Calculated properties

[RPBE] In at the Σ19 (116)[1-10] STGB in bcc Mo, 1 solute atom per 0.61 nm² (remark: only its sign in r2SCAN was checked against measurements): Rice-Wang change in the work of separation per solute atom (negative if embrittling) (solute at its most stable site on either fracture surface) = -1.47 eV